First-principles data

r2SCAN meta-GGA predicts that SrCa2BiN3 (space group C2/m) has an E_form of -0.83 eV atom⁻¹.
r2SCAN+rVV10 predicts that CuTi2SbO6 (space group P21/c) has a cell volume per atom of 11.2 Å^3/atom.
r2SCAN+rVV10 predicts that LaCBr (space group C2/m) has a magnetic moment of 0.00 μB per atom.
r2SCAN+rVV10 predicts that BiNb2O7 (space group Cc) has a magnetic moment of 0.00 μB per atom.
r2SCAN meta-GGA gives Ti2B2O7(11-1) (space group C2/m) an ionisation energy of 7.31 eV.
r2SCAN meta-GGA predicts that AcFe2Ge2 (space group I4/mmm) has a cell volume per atom of 19.6 Å^3/atom.
r2SCAN meta-GGA predicts that Ti3CrC (space group P4/mmm) (remark: the magnetic order is undecided) has a magnetic moment of 0.16 μB per atom.
r2SCAN meta-GGA gives Mg2FeRuO6 (space group R3) a largest local moment of 3.80 μB, a magnetization of 0.23 T and a lowest energy among non-FM spin configurations, referenced to FM of -47.4 meV per magnetic atom.
r2SCAN meta-GGA predicts that FeCoCu2Be3 (space group I4mm) (remark: the magnetic order is undecided) has a magnetic moment of 0.00 μB per atom.
r2SCAN meta-GGA predicts that CeRuB4 (space group P4/mmm) has an E_form of -0.56 eV atom⁻¹.
r2SCAN+rVV10 gives ZrSn2O6 (space group P21/c) a computed smallest direct gap of 2.04 eV.
r2SCAN+rVV10 predicts that Zn2ZrTiTe6 (space group Pmn21) has a cell volume per atom of 28.7 Å^3/atom.